Ag2Al2S3Te (space group C2), Si substitutional on Al (Si_Al) by r2SCAN with HSE06 band edges (remark: further charges may be stable) → (+/-) transition level above the valence band 2.15 eV, (+/-) transition level below the conduction band 0.45 eV
PRhSb (space group P2_1/c), N substitutional on P (N_P), in the growth that favours it most by r2SCAN with HSE06 band edges → formation energy in the 0 charge state with the Fermi level at the valence band maximum 3.24 eV